* H1 O2 Y1 (space group No. 62): DFT (PBEsol) calculated min. direct gap 4.897 eV
* In3P2As (space group Cm), Cm order with 50% unlike pairs: HSE06@PBE calculated min. direct gap 0.927 eV
* Ag3 Pd3 Sn2 (space group No. 187): DFT (r2SCAN) mean atomic volume 17 Å3/atom
* HfTiO4 (hafnium titanate) (space group No. 7): DFT (r2SCAN) average nearest-neighbor distance at the 7-coordinate Ti site 2.125 angstrom
* Hf2 K1 La1 O6 (space group No. 38), at a pressure of 8 GPa: DFT (PBEsol) electron band mass 0.54 mₑ
* WSeTe, sheet: hybrid DFT (HSE06) (remark: doubtful) E_vac − E_VBM 4.9 eV
* Sb3 Sc1 Se2 Te4, freestanding sheet, uniaxial strain of +4.8% in the sheet plane, transverse to the shortest primitive vector, no Poisson relaxation: hybrid DFT (HSE06) (remark: doubtful) EA 4.2 eV
* Ga2AlN3 (space group Cm): DFT (PBE) E − E(Imm2 ordering) 2.084 meV atom⁻¹
* PdAg4Cd2Zn (space group R-3m): DFT (PBE) E_f -0.1 eV atom⁻¹
* O4 Si1 Sn1 (space group No. 5), +1% uniaxial strain parallel to [010]: DFT (PBE) electron band mass 0.64 mₑ
* ZrO2 (space group P42/nmc): GLLB-SC calculated min. direct gap 7.308 eV; vs measured: ZrO2 (tetragonal, P42/nmc): smallest direct gap 5.87 eV (film, nanostructure, 5 nm layers in Al2O3 nanolaminate, Al2O3 absorption subtracted, optical transmission and reflection)
* C1 Pb4 Si3 (space group No. 156): DFT (PBEsol) (remark: doubtful: it includes the strain energy of another functional's geometry) E_f 0.8 eV atom⁻¹
* chalcopyrite BeSiAs2 (space group No. 122): DFT (PBE) (remark: doubtful) electron band mass 0.32 mₑ
* La1 Sn2 (space group No. 65): DFT (PBEsol) E_f -0.7 eV atom⁻¹
* Al1 B4 N5 (space group No. 160): PET-MAD-S 1.6 (machine-learned potential) (remark: without LO-TO splitting) highest phonon wavenumber at q = 0 (without LO–TO splitting) 1248 cm⁻¹
* Ba10 Br4 Cl1 N5 (space group No. 166), ε = +2.25% along [11-20], all other strain components zero: DFT (PBEsol) calculated min. direct gap 0.930 eV